Simulation summary

1. Ba2CaOsO6 (Fm-3m), +2.25% biaxial strain in the (111) plane, other dimensions held: DFT-PBEsol (remark: doubtful) smallest first-neighbour distance of osmium 1.939 Å, distance from Os to its farthest first-shell neighbor 1.939 Å
2. monoclinic OsRuAl$_4$ (C2/m): DFT-PBEsol smallest first-neighbour distance of osmium 2.595 Å, distance from Os to its farthest first-shell neighbor 3.141 Å